Compound; Space group; Method; Volume [Å³/atom]
HfTi3S8; Cmmm; SevenNet-l3i5 (machine-learned potential); 20.7
rhombohedral Y₂ScAlO₆; R-3; MACE-MPA-0 (machine-learned potential); 11.7
MgPbO2; P4mm; MACE-MPA-0+D3(BJ) (machine-learned potential); 17.0
PtPdNi2Si3Ge; Pm; MACE-MPA-0 (machine-learned potential); 13.9
trigonal Pt₃SSe₅; P31m; PBE+D3(BJ); 19.5
tetragonal LiCaMg₂; P4/mmm; GGA-PBEsol; 25.2
orthorhombic VW; Cmmm; SevenNet-0 (machine-learned potential); 14.9
rhombohedral ZnTlGaO₄; R3m; MACE-MPA-0+D3(BJ) (machine-learned potential); 12.6